Calculated properties

compound	symmetry	case	method	remark	result
CdCl2	R-3m	sheet, 2 layers	r2SCAN+D3(BJ)	-	ionisation energy 8.4 eV
Al2InGa3P6	Cm	-	DFT-PBEsol	-	average distance between In and its 4 nearest neighbours 2.507 Å; average distance between Al and its 4 nearest neighbours 2.366 Å
rhombohedral Li2Pd4ZnSn	R-3m, no. 166	point defect Ag_Zn, 1 in 4	DFT (r2SCAN)	-	density of states within about 0.4 eV of the Fermi energy 0.347 states/eV per atom
B33 ZrNi	Cmcm	(001) surface, 8.0 Å film	DFT-PBE	-	density of states within about 0.2 eV of the Fermi energy 0.965 states/eV per atom
tetragonal ZrTaC2	P4/mmm, no. 123	-	DFT (LDA)	doubtful: it includes the strain energy of another functional's geometry	mixing energy relative to ZrC and TaC in the Fm-3m structure -8.003 meV/atom
trigonal MgCdZn2S4	P3m1, no. 156	-	PET-MAD-S 1.6 (machine-learned potential)	-	arithmetic mean of the Voigt and Reuss shear moduli 23.10 GPa; Young's modulus (Voigt–Reuss–Hill average) 61.98 GPa; elastic stiffness c11 95.76 GPa; elastic stiffness c12 50.34 GPa; elastic stiffness c13 43.98 GPa; elastic stiffness c33 118.9 GPa
Bi2Sb2S3Te3	-	Pb substituting for Sb (site 1 of 2) in a sheet, 1 in 4	DFT-PBE	-	lattice parameter a 4.185 Å; b-axis length 7.297 Å; distance between the outermost atomic planes 7.350 Å; average distance from the dopant site to its 6 nearest neighbors 3.073 Å; ΔA_atom/A_atom 0.298 %
LuAl3	P63/mmc	-	DFT-PBEsol	-	formation energy per atom -0.4 eV atom⁻¹